| Formula | System | Theory | Remark | Result |
|---|---|---|---|---|
| monoclinic HfO2(-111) after fluorination to a coverage of 18.3 F/nm² | one impact of a neutral 25 eV Ar atom, incident along the normal, aimed at a point 0.1 Å from the highest atom, which is F, on a line that passes 0.08 Å from F 1.8 Å above the top and 0.69 Å from Hf at the top, slab at 0 K | PBEsol on r2SCAN geometries | not checked against measurements; one trajectory, not a mean | lasting energy change (of the relaxed slab and whatever left it, at rest, over the untouched slab and the free projectile) 0.92 eV |
| initially bare Cu(111), after adding 9.1 Cl per nm² | one impact of a neutral 50 eV Ar atom, incident along the normal, aimed at a point 0.1 Å from the middle of the widest gap between the top atoms, on a line that passes 0.09 Å from Cu 0.5 Å below the top and 1.39 Å from Cu 2.5 Å below the top, slab at 0 K | RPBE on r2SCAN geometries | not checked against measurements; the pseudopotentials make the closest collision's repulsion too high; collision chains can meet their periodic images in this cell; one trajectory, not a mean | lasting energy change (of the relaxed slab and whatever left it, at rest, over the untouched slab and the free projectile) 4.38 eV |
| bare Si(100), with buckled dimers (p(2×2)) | one impact of a neutral 5 eV Cl atom, incident along the normal, on a line that passes 1.79 Å from Si at the top and 0.84 Å from Si 1.4 Å below the top, slab at 0 K | r2SCAN+rVV10 on r2SCAN geometries | not checked against measurements; one trajectory, not a mean | lasting energy change (of the relaxed slab holding the Cl and whatever left it, at rest, over the untouched slab and the free projectile) -4.03 eV |
| rearranged form of amorphous SiO2 with F | one impact of a neutral 35 eV Ar atom, incident along the normal, on a line that passes 0.56 Å from F 1.4 Å below the top and 0.92 Å from Si 2.3 Å below the top, slab at 0 K | r2SCAN+rVV10 on r2SCAN geometries | not checked against measurements; one trajectory, not a mean; a learned potential made the glass | lasting energy change (of the relaxed slab and whatever left it, at rest, over the untouched slab and the free projectile) 10.49 eV |
| bare (100) face of Si0.5Ge0.5 reconstructed into a p(2×2) pattern of tilted dimers | one impact of a neutral 25 eV Ar atom, incident along the normal, aimed at a point 0.1 Å from the highest atom, which is Ge, on a line that passes 0.09 Å from Ge at the top and 1.84 Å from Ge 1.7 Å below the top, slab at 0 K | RPBE on r2SCAN geometries | not checked against measurements; a longer run might end differently; one trajectory, not a mean | lasting energy change (of the relaxed slab and whatever left it, at rest, over the untouched slab and the free projectile) 2.71 eV |